Simulation summary

Rb$_{2}$Np$_{2}$SnSe$_{6}$ [C2/m] was studied in r2SCAN+rVV10, where its largest on-site spin moment (sphere-integrated) equals 3.08 μ_B.
TlNbO(P$_{2}$O$_{7}$) [P2$_{1}$/c] was studied in DFT (r2SCAN), where its average Bader charge of Tl equals 0.86 e, its average Bader charge of Nb equals 2.92 e, its average Bader charge of P equals 3.89 e and its average Bader charge of O equals -1.45 e.
Ta2MnCoIr2Zn2 [P-4m2] was studied in DFT (r2SCAN), where its DOS at the Fermi level (SOC included) equals 0.31 per eV per atom and its binding energy per atom relative to free atoms (SOC included) equals 5.24 eV/atom.
Within r2SCAN+U, BaAcMnO4 [I4mm] is found to have a zz component of the Ba electric-field-gradient tensor in its principal axis system of -2.32 ×10²¹ V/m², a Ba quadrupolar asymmetry parameter η$_{Q}$ of 0.00, a Ba quadrupolar coupling magnitude of 13.2 MHz, a highest pure quadrupole resonance frequency of barium of 6.62 MHz, a zz component of the Mn electric-field-gradient tensor in its principal axis system of 0.62 ×10²¹ V/m² and a Mn quadrupolar asymmetry parameter η$_{Q}$ of 0.00.
Within r2SCAN+rVV10, Rb3PbCl5 [Pnma] is found to have a m*$_{h}$,b of 4.2 mₑ, a m$_{h}$* along a of 6.7 mₑ and a c-axis hole effective mass of 12 mₑ.
Pd2AlBi [P4/mmm] was studied in DFT (r2SCAN), where its DOS at E$_{F}$ equals 0.37 per eV per atom.
The 121Sb Mössbauer spectrum of NaSbTeS [R3m] was studied in r2SCAN+rVV10, where its Sb Mössbauer shift δ (w.r.t. InSb) equals -7.84 mm/s, its Sb quadrupole coupling constant equals -0.09 mm/s, its zz component of the Sb electric-field-gradient tensor in its principal axis system equals 0.195 ×10²¹ V/m² and its Sb quadrupolar asymmetry parameter η$_{Q}$ equals 0.00.
Ca$_{3}$Mg$_{3}$InGa$_{2}$ [P$\bar{6}$2m] was studied in DFT (r2SCAN), where its occupation n_5s per In atom equals 1.6, its occupied In 5s band centre relative to E$_{F}$ equals -5.63 eV, its occupation n_5p per In atom equals 3.8, its occupied In 5p band centre relative to E$_{F}$ equals -1.78 eV, its occupation n_4s per Ga atom equals 1.6 and its occupied Ga 4s band centre relative to E$_{F}$ equals -5.80 eV.